compound & symmetry & system & theory & remark & result \\
\hline
WMn2Si & P4/mmm, tetragonal & neutral W monovacancy, supercell size: 32 atoms & DFT (r2SCAN) & doubtful: the moment doesn't fit the electron count, so bands are partly filled on this k-mesh & total spin magnetic moment of the cell 6.963 Bohr magnetons; maximum local spin moment 1.367 Bohr magnetons \\
CuInSiO4 & Imma & Ga substituting for Si, 1 in 6 & DFT (r2SCAN) & - & total spin magnetic moment of the cell 1 Bohr magnetons; maximum local spin moment 0.305 Bohr magnetons \\
CaSb2O4 & C2/m, monoclinic & neutral Li interstitial, supercell size: 28 atoms & r2SCAN+D3(BJ) & - & total spin magnetic moment of the cell 1 Bohr magnetons; maximum local spin moment 0.069 Bohr magnetons \\
Sc2Mn2CSi2 & I4/mmm, tetragonal & neutral native Sc interstitial, supercell size: 35 atoms & r2SCAN+rVV10 & doubtful & total spin magnetic moment of the cell 9.952 Bohr magnetons \\